Calculated properties

Ti(NH$_{2}$)F$_{2}$ on the N/Ti-terminated (100) surface of TiN; rev-vdW-DF2; net atoms-in-molecules (AIM) charge of the adsorbate: -0.31 e; adsorbate-induced work function change, one adsorbate per 1.07 nm²: 0.13 eV; upper end of the adsorbate's harmonic vibrational spectrum: 3451 cm-1
solid C3H9B (SMILES CB(C)C), molecular crystal, space group C2/c, 4 formula units per primitive cell; rev-vdW-DF2 (remark: the volume may be wrong, to judge by measurements); mean distance between bonded boron and carbon atoms: 1.573 Å; shortest intermolecular B···B distance: 3.65 Å; shortest intermolecular H···H distance: 2.29 Å; shortest intermolecular C···H distance: 2.91 Å
AlHCl$_{2}$/Al$_{3}$Ta(110) (Al-terminated); RPBE//rev-vdW-DF2 (remark: the same calculation in rev-vdW-DF2 missed its lab check); chemisorption or physisorption energy (negative if bound): -1.50 eV; formation energy, ΔE$_{form}$, using solid Al, HCl gas and H$_{2}$ gas as references: -3.12 eV
amorphous 1:3:2 indium-gallium-zinc oxide, O atom (neighbours Ga at 1.85 Å (which has 4 O), Ga at 1.96 Å (5 O), In at 2.17 Å (4 O); 3.23 Å from the defect) at an O vacancy (charge +1; the missing O was bonded to 2 In and 2 Zn; nearest metals In at 2.0 Å, Zn at 2.1 Å, Zn at 2.3 Å, In at 2.8 Å and Zn at 3.2 Å); r²SCAN (remark: not checked against measurements; a learned potential made the glass; this form is never the stable one in HSE06); isotropic hyperfine interaction constant of the ¹⁷O nucleus: -63.9 MHz; principal ¹⁷O HFCC (smallest in magnitude): -47.6 MHz; intermediate-magnitude principal value of the ¹⁷O hyperfine tensor: -47.8 MHz; ¹⁷O hyperfine coupling A$_{zz}$ (largest-magnitude principal value): -96.4 MHz
pair of neutral Zn and Mo atoms in vacuum, zero of energy at infinitely separated atoms, lowest electronic state obtained; scalar-relativistic CCSD(T) (remark: not checked against measurements); V(r = 0.3 Å): 8054.6 eV; V(r = 0.35 Å): 5424.9 eV; V(r = 0.4 Å): 3757.3 eV; V(r = 0.45 Å): 2682.0 eV; V(r = 0.5 Å): 1976.0 eV; V(r = 0.6 Å): 1058.6 eV
gaseous Ru(C2H4)(CO)3⁻, doublet, anion of: tricarbonyl(ethylene)ruthenium; ωB97X-D3(BJ); Ru partial atomic charge (Hirshfeld): 0.18 e; sum of Hirshfeld atomic charges over the ethylene ligand: -0.41 e; lowest net charge of one carbonyl ligand from Hirshfeld population analysis: -0.27 e; highest sum of the C and O Hirshfeld charges within one carbonyl ligand: -0.24 e; Hirshfeld spin population on the Ru atom: 0.59; Hirshfeld spin population on the ethylene ligand: 0.06
(0001) surface of β-Si$_{3}$N$_{4}$ covered by 6.0 NH$_{2}$ and 6.0 NH per nm², reaction N-H* + SiMe3(NMe2) → N-SiMe3* + HNMe2 (first ligand exchange), in-plane supercell area 1.50 nm²; r2SCAN+rVV10 (remark: this method missed its lab check on barriers); activation energy from the adsorbed state: 1.60 eV; TS energy vs. separated reactants: 1.08 eV; reverse barrier from the adsorbed products: 1.80 eV; overall energy barrier including desorption (largest rise from any state to a later one): 1.60 eV
polar orthorhombic hafnium oxide (Pca2$_{1}$), point defect $\mathrm{H_{i}}$, overall spin moment 1 μB when the defect charge is 0, 0 μB when it is -1, metastable arrangement when it is 0; DD-r2SCAN (remark: one charge is never the lowest (negative U); such values missed their lab check); Franck–Condon relaxation energy in charge state 0 after a vertical transition from charge state -1: 1.93 eV; Huang–Rhys S of the final charge state 0 after a vertical transition at the geometry of charge state -1: 66; effective mode energy in charge state 0, one-dimensional 0/-1 configuration coordinate: 26 meV; Franck–Condon relaxation energy in charge state -1 after a vertical transition from charge state 0: 2.46 eV; Huang–Rhys S of the final charge state -1 after a vertical transition at the geometry of charge state 0: 74; effective mode energy in charge state -1, one-dimensional 0/-1 configuration coordinate: 31 meV
SiCl$_{4}$/Cu(111), clean surface, adsorbed without dissociation, 1.14/nm²; r2SCAN+rVV10 (remark: at best metastable, as a reacted form is lower in r2SCAN+rVV10); deformation energy of the surface: 0.00 eV; adsorbate distortion energy: 0.00 eV; interaction energy of the deformed adsorbate and surface: -0.51 eV; adsorption energy contribution from nonlocal vdW correlation: -0.39 eV; change in zero-point energy upon adsorption: 0.01 eV; highest normal-mode wavenumber of the adsorbate in the harmonic approximation: 616 cm-1
surface reaction CH$_{3}$CH(ad) → CH$_{3}$(ad) + CH(ad) on Si-terminated TiSi$_{2}$(021) (C49 phase, axis order a < c < b); rev-vdW-DF2 (remark: not checked against measurements); reaction energy relative to isolated adsorbed species, without coadsorbate interactions: -0.86 eV
C-precovered Mo(321) (7.2 × 10¹⁴ C cm⁻²): H$_{2}$* → 2 H*, slab cell with a surface area of 1.11 nm²; r2SCAN+rVV10//rev-vdW-DF2 (remark: the same calculation in rev-vdW-DF2 missed its lab check on clean surfaces' barriers; the surface itself rearranges); activation energy from the adsorbed reactant: 0.05 eV; transition-state energy relative to the separately adsorbed products: 0.96 eV; transition-state energy relative to the gas-phase reactant: -0.55 eV
bulk PdCl$_{2}$ crystal (Pnnm), etch reaction PdCl2(s) + CO(g) → PdCl2(CO)(g); r2SCAN+rVV10; overall energy of reaction per atom etched: 1.11 eV